Crystal, Symmetry, Theory, Result
(310)-oriented wurtzite-derived Zn₂PN₃ surface, -, r2SCAN+rVV10, semilocal ionisation potential IP = E_vac − EV 6.44 eV; EA (semi-local DFT) 3.31 eV
Zr₂Fe₂Ni₅, No. 12, r²SCAN, shear elastic modulus 67 GPa; modulus of elasticity in tension 180 GPa